Calculated properties

| Crystal | System | Method | Remark | Result |
|---|---|---|---|---|
| AlH2Cl* → AlH2* + Cl* on the Al-terminated NiAl(100) surface | - | r2SCAN+rVV10//rev-vdW-DF2 | this method puts whole depositions too far uphill | energy change of the surface reaction, each species adsorbed on its own -0.17 eV |
| the reaction cyclo[CH(O)CHCHCHCH]* → cyclo[CCHCH(O)CHCH]* + H* on Rh(100) | - | RPBE//rev-vdW-DF2 | not checked against measurements | energy change of the surface reaction, each species adsorbed on its own 0.59 eV |
| otherwise Cl-covered Ge(001)-2×1 | reaction F* + H* → HF(g) (recombinative desorption) at the two atoms of one dimer (Ge-F and Ge-H), 2.56 nm² cell | r2SCAN+rVV10 | not checked against measurements | E_rxn to fully separated products 1.65 eV; reaction energy to the adsorbed products, before desorption 1.02 eV; desorption energy of the gas-phase product 0.63 eV |
| the reaction N(CH3)2* → CH3NCH2* + H* on Al/Cu-terminated θ-CuAl2(101) | - | rev-vdW-DF2 | not checked against measurements | energy change of the surface reaction, each species adsorbed on its own 0.49 eV |
| the reaction Al(CH3CH(CH2)CH3)Cl* → Al(CH3CH(CH2)CH3)* + Cl* on Al-terminated Ni2Al3(10-11) | - | RPBE//rev-vdW-DF2 | this method puts whole depositions too far uphill | energy change of the surface reaction, each species adsorbed on its own -0.57 eV |
| otherwise uncovered Si0.5Ge0.5(001)-2×1, commensurate with the silicon lattice at −2.0% strain | reaction BH2* → BH* + H* (decomposition of an adsorbed fragment; the group's H moves to a surface Si atom that is three or more bonds from its site, and its B atom bonds to a surface Si atom that is two bonds from its site) at the two atoms of one dimer (Si-BH2 and Si-H), 2.36 nm² simulation cell | r2SCAN+rVV10 | not checked against measurements; a state with two lone dangling bonds may have a lower, spin-polarized form; one random arrangement of the alloy; the surface rearranged as it relaxed | reaction energy (negative = exothermic) -0.43 eV |
| Ir(acac)3* + O* → Ir(acac)2* + CH3C(O)2CHC(CH3)O* on Ir(100) | acac: acetylacetonate | RPBE//rev-vdW-DF2 | this method puts whole depositions too far uphill | energy change of the surface reaction, each species adsorbed on its own -0.83 eV |
| AlHI(ads) → AlH(ads) + I(ads) on Al/Cu-terminated η2-CuAl(001) in the b < c < a axis setting | - | RPBE//rev-vdW-DF2 | this method puts whole depositions too far uphill | energy change of the surface reaction, each species adsorbed on its own -0.16 eV |
| RuAl(110) with 9.0 F per nm² on its terrace | etch step *RuF3 + *F → RuF4(g) (the Ru is an adatom, and takes F from the terrace), 1.00 nm² cell | rev-vdW-DF2//r2SCAN+rVV10 | not checked against measurements; its electronic state is in doubt; r2SCAN+rVV10's magnetism here may be an artefact; the initial surface has a lower form | reaction energy to the adsorbed product in its lowest form found 0.78 eV |
| α-cristobalite SiO2(101) with 4.9 single silanols per nm² | etch step (*NH)2(*O)SiF + HF(g) + NH3(g) → (*NH)(*O)SiF2···*NH2 + NH3(g) (HF adding across the Si-N back bond, with NH3 as the proton's relay; NH in place of two of the site's O neighbours), 1.63 nm² cell | RPBE//r2SCAN+rVV10 | not checked against measurements | energy of the separated products relative to the separated reactants 0.02 eV; reaction energy before product desorption, relative to the separated reactants -0.28 eV; desorption energy of the volatile product 0.30 eV |